Relaxed structures from a DFT study of Nb on Si's site at the 90° Shockley partial in Si (Fd-3m)

They can include metastable forms and reference structures, such as a clean host or a free molecule. Learned potentials proposed many of the starting structures, and made any amorphous part.

The defect in the dipole's cell (NbSi575, charge -1), relaxed in r2SCAN:
576
Lattice="18.8602 -18.9094 0.0129 21.0645 18.9094 -0.0214 0 0 15.3992" pbc="T T T"
Si 19.631 -16.15 0.015
Si 21.819 -15.347 0.018
Si 15.049 -13.021 0.009
Si 21.734 -12.989 0.014
Si 17.274 -12.216 0.014
Si 23.919 -12.158 0.013
Si 10.542 -9.872 0.016
Si 17.258 -9.848 0.012
Si 23.903 -9.815 0.011
Si 19.485 -9.056 0.012
Si 19.527 -6.695 0.014
Si 26.142 -6.69 0.005
Si 8.26 -5.882 0.009
Si 15.073 -5.901 0.007
Si 21.756 -5.899 0.012
Si 28.355 -5.928 0.026
Si 28.419 -3.586 0.044
Si 15.175 -3.534 0.007
Si 21.873 -3.542 0.014
Si 3.678 -2.754 0.017
Si 17.452 -2.762 0.009
Si 24.108 -2.742 0.007
Si 17.748 -0.412 0.018
Si 24.389 -0.391 0.007
Si 1.077 0.397 0.025
Si 19.988 0.394 0.005
Si 20.26 2.744 0.013
Si 26.969 2.713 0.009
Si 33.964 2.653 -0.003
Si 7.335 2.792 0.002
Si 13.742 2.89 0.019
Si 22.507 3.543 0.016
Si 29.272 3.454 0.045
Si 36.179 3.517 -0.007
Si 15.952 3.596 0.01
Si 29.333 5.843 0.035
Si 16.016 5.931 0.009
Si 22.615 5.902 0.009
Si 31.59 6.632 0.001
Si 18.226 6.703 0.005
Si 24.857 6.684 0.015
Si 18.25 9.048 0.002
Si 11.643 9.063 -0.012
Si 24.89 9.05 0.005
Si 13.852 9.815 0.02
Si 20.456 9.847 -0.002
Si 27.124 9.836 0.013
Si 13.832 12.145 0.044
Si 20.422 12.202 -0.009
Si 27.102 12.21 -0.001
Si 22.63 12.997 -0.008
Si 22.535 15.355 -0.013
Si 30.608 -2.796 0.058
Si 3.343 -0.395 0.079
Si 7.626 0.429 0.072
Si 13.349 0.608 0.267
Si 31.214 -0.583 0.76
Si 11.134 0.614 1.258
Si 33.396 -0.625 1.726
Si 11.724 -3.426 1.808
Si 10.574 2.866 1.762
Si 16.302 -16.156 1.928
Si 18.505 -15.352 1.938
Si 18.413 -12.994 1.935
Si 25.021 -12.956 1.924
Si 13.885 -12.266 1.934
Si 20.621 -12.2 1.936
Si 13.89 -9.871 1.928
Si 20.597 -9.844 1.934
Si 27.189 -9.815 1.908
Si 16.131 -9.069 1.939
Si 29.409 -9.094 1.926
Si 9.428 -9.04 1.942
Si 22.806 -9.041 1.937
Si 29.411 -6.775 1.933
Si 16.171 -6.691 1.942
Si 22.842 -6.69 1.937
Si 9.436 -6.636 1.93
Si 18.42 -5.911 1.94
Si 25.057 -5.904 1.929
Si 11.69 -5.825 1.87
Si 25.153 -3.552 1.935
Si 4.834 -3.529 1.945
Si 18.53 -3.548 1.946
Si 33.776 -2.918 1.922
Si 20.782 -2.753 1.938
Si 14.063 -2.705 1.912
Si 21.025 -0.399 1.945
Si 27.591 -0.414 1.926
Si 23.278 0.4 1.92
Si 37.673 0.392 1.875
Si 16.967 2.745 1.938
Si 23.601 2.748 1.943
Si 4.069 2.764 1.933
Si 32.71 3.365 1.92
Si 19.192 3.539 1.94
Si 25.887 3.512 1.948
Si 6.221 3.61 1.906
Si 12.709 3.726 1.924
Si 32.709 5.785 1.918
Si 19.297 5.894 1.931
Si 25.973 5.884 1.94
Si 12.733 6.033 1.93
Si 14.95 6.728 1.934
Si 21.519 6.696 1.932
Si 8.34 6.771 1.863
Si 28.259 9.044 1.942
Si 14.957 9.054 1.938
Si 21.556 9.056 1.926
Si 17.156 9.837 1.926
Si 23.779 9.851 1.927
Si 17.123 12.178 1.919
Si 23.755 12.215 1.921
Si 19.31 12.988 1.915
Si 25.978 13.015 1.924
Si 19.213 15.34 1.902
Si 21.395 16.146 1.908
Si 21.056 18.502 1.906
Si 31.595 -5.985 1.989
Si 31.579 -3.646 2.018
Si 27.368 -2.775 1.959
Si 7.058 -2.703 1.955
Si 14.532 -0.377 2.013
Si 4.473 0.417 1.999
Si 16.753 0.392 1.967
Si 30.356 2.635 2.012
Si 28.233 6.65 1.968
Si 6.787 -0.337 2.107
Si 29.798 0.321 2.348
Si 11.236 -0.343 3.468
Si 34.314 0.34 3.691
Si 9.463 3.684 3.696
Si 26.09 -9.066 3.841
Si 12.776 -9.036 3.846
Si 12.796 -6.635 3.825
Si 10.663 -2.649 3.756
Si 36.6 -0.416 3.787
Si 1.081 0.403 3.834
Si 26.52 0.366 3.832
Si 33.982 2.7 3.818
Si 13.683 2.778 3.831
Si 36.203 3.528 3.829
Si 9.447 6.009 3.765
Si 18.242 9.027 3.846
Si 20.446 9.836 3.849
Si 20.416 12.193 3.839
Si 27.144 12.264 3.846
Si 22.62 12.99 3.842
Si 22.521 15.347 3.833
Si 18.117 16.141 3.83
Si 19.634 -16.147 3.864
Si 21.821 -15.343 3.868
Si 15.06 -13.015 3.854
Si 21.728 -12.992 3.862
Si 17.283 -12.216 3.86
Si 23.921 -12.193 3.858
Si 10.546 -9.874 3.861
Si 17.263 -9.851 3.859
Si 23.891 -9.85 3.858
Si 19.488 -9.062 3.86
Si 19.527 -6.702 3.861
Si 26.099 -6.738 3.853
Si 28.314 -6.034 3.852
Si 15.059 -5.874 3.866
Si 21.752 -5.904 3.861
Si 8.323 -5.8 3.864
Si 28.338 -3.725 3.862
Si 34.834 -3.633 3.87
Si 15.135 -3.497 3.874
Si 21.86 -3.549 3.862
Si 8.312 -3.385 3.854
Si 3.655 -2.759 3.858
Si 24.087 -2.756 3.859
Si 17.431 -2.749 3.874
Si 3.32 -0.401 3.864
Si 17.717 -0.398 3.937
Si 24.298 -0.401 3.857
Si 13.434 0.421 3.908
Si 19.981 0.394 3.899
Si 20.264 2.745 3.868
Si 26.977 2.7 3.892
Si 7.289 2.894 3.858
Si 15.903 3.539 3.858
Si 22.509 3.546 3.864
Si 29.347 5.825 3.91
Si 15.996 5.887 3.853
Si 22.621 5.909 3.858
Si 31.602 6.63 3.851
Si 18.209 6.678 3.854
Si 24.864 6.697 3.857
Si 11.641 6.769 3.852
Si 11.64 9.088 3.856
Si 24.905 9.071 3.851
Si 13.857 9.816 3.861
Si 27.144 9.875 3.856
Si 13.844 12.142 3.875
Si 16.03 12.939 3.856
Si 30.474 -2.86 3.977
Si 29.314 3.424 3.964
Si 7.697 0.604 4.124
Si 29.887 -0.622 4.539
Si 9.902 0.607 5.125
Si 27.699 -0.608 5.587
Si 10.439 2.85 5.629
Si 11.715 -3.436 5.742
Si 33.45 -0.434 5.697
Si 37.708 0.396 5.712
Si 8.352 6.748 5.716
Si 21.106 18.511 5.747
Si 16.292 -16.157 5.784
Si 18.499 -15.358 5.791
Si 18.408 -12.999 5.79
Si 25.017 -12.944 5.798
Si 13.937 -12.21 5.781
Si 20.617 -12.208 5.79
Si 20.588 -9.852 5.789
Si 13.916 -9.834 5.77
Si 27.194 -9.828 5.761
Si 16.152 -9.05 5.783
Si 22.796 -9.059 5.783
Si 29.401 -9.067 5.791
Si 9.429 -9.046 5.787
Si 16.187 -6.683 5.781
Si 22.824 -6.712 5.788
Si 29.403 -6.745 5.796
Si 9.435 -6.644 5.785
Si 31.612 -6.014 5.813
Si 18.433 -5.908 5.787
Si 25.034 -5.941 5.781
Si 11.685 -5.833 5.764
Si 31.591 -3.691 5.837
Si 25.1 -3.605 5.789
Si 4.815 -3.539 5.777
Si 18.544 -3.549 5.788
Si 27.31 -2.897 5.776
Si 20.795 -2.752 5.792
Si 33.717 -2.803 5.763
Si 7.027 -2.704 5.77
Si 14.026 -2.699 5.823
Si 21.069 -0.402 5.81
Si 4.303 0.408 5.821
Si 23.306 0.404 5.803
Si 16.952 2.741 5.791
Si 4.068 2.773 5.783
Si 23.596 2.755 5.793
Si 19.184 3.533 5.788
Si 25.868 3.531 5.793
Si 32.857 3.504 5.78
Si 6.227 3.63 5.801
Si 12.654 3.58 5.757
Si 12.7 5.925 5.763
Si 19.293 5.891 5.781
Si 25.966 5.899 5.786
Si 32.781 5.878 5.771
Si 14.918 6.676 5.772
Si 21.517 6.69 5.781
Si 28.222 6.675 5.8
Si 14.946 9.01 5.771
Si 21.552 9.051 5.774
Si 28.253 9.06 5.782
Si 17.151 9.801 5.771
Si 23.775 9.843 5.775
Si 17.134 12.141 5.762
Si 23.747 12.208 5.767
Si 19.313 12.983 5.763
Si 25.966 13.009 5.765
Si 19.229 15.341 5.753
Si 21.412 16.148 5.761
Si 6.516 -0.371 5.883
Si 16.595 0.399 5.864
Si 30.631 2.682 5.868
Si 14.27 -0.338 5.956
Si 31.269 0.374 6.097
Si 9.809 -0.373 7.311
Si 10.411 -2.68 7.597
Si 26.776 0.34 7.604
Si 34.507 0.355 7.62
Si 9.458 3.675 7.589
Si 9.437 5.998 7.643
Si 19.628 -16.15 7.721
Si 21.818 -15.348 7.721
Si 15.065 -13.003 7.714
Si 21.732 -12.991 7.716
Si 17.287 -12.206 7.717
Si 23.918 -12.161 7.715
Si 10.549 -9.863 7.714
Si 17.263 -9.84 7.715
Si 23.9 -9.818 7.712
Si 12.787 -9.053 7.698
Si 19.49 -9.053 7.715
Si 26.107 -9.037 7.688
Si 12.819 -6.667 7.676
Si 19.529 -6.692 7.717
Si 26.135 -6.697 7.705
Si 8.26 -5.879 7.707
Si 15.077 -5.898 7.709
Si 21.758 -5.899 7.716
Si 28.35 -5.937 7.721
Si 28.402 -3.593 7.727
Si 34.835 -3.645 7.655
Si 8.186 -3.506 7.697
Si 15.179 -3.531 7.711
Si 21.871 -3.539 7.722
Si 3.678 -2.751 7.72
Si 17.457 -2.759 7.716
Si 24.108 -2.747 7.717
Si 17.759 -0.41 7.731
Si 24.461 -0.402 7.673
Si 36.72 -0.415 7.663
Si 1.07 0.397 7.741
Si 20.007 0.392 7.728
Si 20.261 2.743 7.716
Si 27.02 2.703 7.68
Si 34.006 2.695 7.712
Si 7.332 2.792 7.702
Si 13.739 2.89 7.719
Si 29.329 3.446 7.724
Si 22.507 3.542 7.718
Si 36.216 3.54 7.704
Si 15.949 3.598 7.71
Si 29.355 5.843 7.707
Si 16.014 5.932 7.706
Si 22.613 5.902 7.709
Si 31.607 6.644 7.696
Si 11.641 6.739 7.684
Si 18.224 6.701 7.705
Si 24.855 6.684 7.71
Si 18.25 9.045 7.701
Si 11.643 9.062 7.69
Si 24.888 9.053 7.702
Si 13.864 9.78 7.694
Si 20.455 9.848 7.698
Si 27.118 9.852 7.7
Si 13.858 12.098 7.697
Si 20.423 12.204 7.693
Si 27.098 12.222 7.693
Si 16.035 12.927 7.672
Si 22.629 13 7.694
Si 22.536 15.358 7.692
Si 18.122 16.13 7.672
Si 30.621 -2.883 7.799
Si 3.338 -0.394 7.787
Si 7.622 0.429 7.771
Si 13.346 0.607 7.968
Si 31.174 -0.629 8.23
Si 11.131 0.614 8.958
Si 33.317 -0.629 9.377
Si 11.724 -3.424 9.507
Si 10.573 2.865 9.462
Si 16.302 -16.159 9.649
Si 18.505 -15.352 9.648
Si 18.413 -12.994 9.642
Si 25.02 -12.958 9.626
Si 13.891 -12.26 9.638
Si 20.623 -12.199 9.64
Si 13.893 -9.866 9.63
Si 20.6 -9.842 9.637
Si 27.186 -9.819 9.61
Si 16.134 -9.065 9.642
Si 29.401 -9.094 9.629
Si 9.43 -9.036 9.639
Si 22.81 -9.037 9.639
Si 29.405 -6.773 9.636
Si 16.176 -6.687 9.645
Si 22.85 -6.685 9.64
Si 9.437 -6.632 9.628
Si 18.426 -5.907 9.645
Si 25.067 -5.897 9.633
Si 11.69 -5.822 9.569
Si 31.659 -3.828 9.645
Si 4.833 -3.53 9.648
Si 25.172 -3.544 9.643
Si 33.781 -2.919 9.594
Si 14.063 -2.703 9.612
Si 20.796 -2.749 9.649
Si 27.642 -0.421 9.646
Si 23.388 0.389 9.631
Si 37.667 0.387 9.637
Si 23.622 2.744 9.63
Si 4.068 2.763 9.636
Si 16.965 2.751 9.64
Si 32.727 3.379 9.629
Si 19.192 3.541 9.64
Si 25.906 3.498 9.626
Si 6.22 3.609 9.607
Si 12.707 3.726 9.623
Si 32.716 5.796 9.619
Si 19.296 5.895 9.632
Si 25.981 5.878 9.624
Si 12.732 6.033 9.631
Si 14.95 6.726 9.632
Si 21.519 6.697 9.632
Si 28.229 6.678 9.624
Si 8.337 6.768 9.565
Si 14.958 9.051 9.634
Si 21.554 9.057 9.626
Si 28.255 9.063 9.618
Si 17.156 9.835 9.622
Si 23.778 9.851 9.625
Si 17.122 12.176 9.615
Si 23.754 12.215 9.622
Si 19.31 12.986 9.617
Si 25.977 13.014 9.624
Si 19.211 15.337 9.609
Si 21.394 16.145 9.614
Si 21.054 18.501 9.635
Si 31.631 -6.119 9.651
Si 18.539 -3.543 9.652
Si 27.394 -2.773 9.659
Si 7.057 -2.704 9.656
Si 14.532 -0.375 9.714
Si 21.096 -0.399 9.651
Si 4.473 0.416 9.704
Si 16.75 0.397 9.669
Si 30.379 2.665 9.699
Si 6.787 -0.338 9.808
Si 29.855 0.346 9.829
Si 11.233 -0.343 11.166
Si 9.463 3.682 11.397
Si 12.776 -9.032 11.546
Si 26.105 -9.043 11.543
Si 12.796 -6.632 11.525
Si 10.662 -2.65 11.455
Si 36.502 -0.43 11.511
Si 34.135 0.256 11.479
Si 1.089 0.403 11.548
Si 33.933 2.646 11.54
Si 13.682 2.78 11.53
Si 36.164 3.499 11.539
Si 9.446 6.006 11.465
Si 31.599 6.638 11.548
Si 24.87 6.691 11.548
Si 18.238 9.031 11.547
Si 24.907 9.066 11.545
Si 20.445 9.836 11.55
Si 20.413 12.192 11.543
Si 27.145 12.259 11.545
Si 16.026 12.937 11.547
Si 22.619 12.987 11.544
Si 22.517 15.343 11.538
Si 18.105 16.141 11.532
Si 19.638 -16.146 11.57
Si 21.824 -15.338 11.572
Si 15.043 -13.036 11.56
Si 21.733 -12.986 11.564
Si 17.271 -12.227 11.563
Si 23.927 -12.182 11.56
Si 10.547 -9.868 11.56
Si 17.26 -9.858 11.561
Si 23.904 -9.834 11.559
Si 19.488 -9.062 11.562
Si 19.536 -6.699 11.563
Si 26.131 -6.705 11.557
Si 28.344 -5.967 11.561
Si 15.059 -5.872 11.566
Si 21.765 -5.895 11.565
Si 8.323 -5.802 11.563
Si 28.417 -3.635 11.574
Si 34.824 -3.635 11.562
Si 15.136 -3.495 11.573
Si 21.888 -3.538 11.568
Si 8.311 -3.387 11.554
Si 30.653 -3 11.56
Si 3.652 -2.763 11.563
Si 17.431 -2.746 11.573
Si 24.124 -2.737 11.572
Si 3.324 -0.404 11.57
Si 17.729 -0.397 11.628
Si 24.432 -0.389 11.593
Si 13.431 0.422 11.605
Si 20.001 0.394 11.585
Si 26.71 0.357 11.647
Si 20.272 2.746 11.561
Si 26.98 2.719 11.585
Si 7.289 2.893 11.558
Si 15.9 3.547 11.56
Si 22.521 3.542 11.554
Si 29.259 3.53 11.586
Si 15.992 5.897 11.559
Si 22.625 5.905 11.551
Si 29.327 5.895 11.565
Si 18.207 6.681 11.554
Si 11.64 6.769 11.552
Si 11.639 9.088 11.557
Si 13.862 9.796 11.568
Si 27.146 9.868 11.551
Si 13.851 12.113 11.588
Si 30.656 -0.699 11.761
Si 7.701 0.603 11.824
Si 9.904 0.607 12.826
Si 10.441 2.85 13.33
Si 11.714 -3.436 13.441
Si 33.036 -0.543 13.431
Si 37.674 0.381 13.404
Si 8.352 6.748 13.415
Si 21.087 18.508 13.445
Si 16.279 -16.169 13.482
Si 18.489 -15.362 13.49
Si 18.406 -13.001 13.489
Si 25.019 -12.943 13.497
Si 13.912 -12.228 13.481
Si 20.617 -12.203 13.489
Si 13.905 -9.846 13.469
Si 20.597 -9.844 13.488
Si 27.195 -9.828 13.461
Si 16.143 -9.058 13.482
Si 29.397 -9.066 13.49
Si 9.427 -9.048 13.488
Si 22.808 -9.04 13.483
Si 16.184 -6.689 13.48
Si 22.852 -6.687 13.488
Si 29.4 -6.744 13.499
Si 9.435 -6.646 13.485
Si 31.609 -6.034 13.525
Si 18.43 -5.91 13.484
Si 25.069 -5.894 13.483
Si 11.683 -5.834 13.464
Si 18.545 -3.551 13.484
Si 4.817 -3.547 13.478
Si 25.187 -3.545 13.489
Si 20.797 -2.751 13.487
Si 27.413 -2.775 13.502
Si 33.728 -2.82 13.467
Si 7.027 -2.707 13.47
Si 14.023 -2.699 13.521
Si 27.948 -0.477 13.525
Si 21.079 -0.401 13.496
Si 4.313 0.409 13.52
Si 23.319 0.403 13.489
Si 16.954 2.743 13.488
Si 4.072 2.773 13.483
Si 23.597 2.755 13.489
Si 30.478 2.812 13.475
Si 19.189 3.534 13.482
Si 25.864 3.538 13.493
Si 32.791 3.459 13.482
Si 6.229 3.631 13.501
Si 12.655 3.58 13.457
Si 32.751 5.849 13.475
Si 12.701 5.925 13.463
Si 19.295 5.893 13.479
Si 25.963 5.902 13.485
Si 14.915 6.685 13.484
Si 21.521 6.688 13.477
Si 28.219 6.673 13.503
Si 14.939 9.023 13.494
Si 21.554 9.048 13.473
Si 28.253 9.056 13.485
Si 17.147 9.807 13.472
Si 23.779 9.837 13.472
Si 17.123 12.147 13.464
Si 23.749 12.202 13.466
Si 19.305 12.983 13.466
Si 25.97 12.999 13.468
Si 19.213 15.34 13.457
Si 21.399 16.146 13.462
Si 31.618 -3.722 13.551
Si 6.523 -0.373 13.583
Si 16.593 0.401 13.552
Si 14.269 -0.338 13.65
Nb 30.498 0.328 13.905
Si 9.812 -0.374 15.012
Si 34.38 0.3 15.226
Si 10.411 -2.681 15.297
Si 36.639 -0.418 15.328
Si 26.665 0.36 15.336
Si 9.46 3.676 15.289
Si 9.438 5.999 15.342
Si 12.78 -9.06 15.396
Si 26.11 -9.031 15.386
Si 12.816 -6.672 15.375
Si 34.819 -3.653 15.371
Si 8.187 -3.508 15.397
Si 11.643 6.74 15.382
Si 16.026 12.927 15.381
Si 18.103 16.135 15.377
